Formula	Space group	Case	Theory	Result
CaSr	Pm$\bar{3}$m	-	DFT (PBE)	calculated band gap 0.00 eV
ZrTiSi2	Pmn21	(100) surface, 5.6 Å film	DFT (LDA)	surface energy 2.20 J/m²
C$_{5}$Si$_{3}$V$_{2}$	P3m1	neutral carbon on the silicon site (C$_{Si}$) (site 3 of 3), pure-element reservoirs, 40-atom supercell	DFT (PBE)	defect formation energy 3.78 eV
hcp Ag	P63/mmc	(0001) surface, 7.1 Å film	DFT (r2SCAN)	mean distance to the nearest neighbour 2.886 Å; distance between the film's outermost nuclei 4.697 Å; shortest distance between two atoms 2.886 Å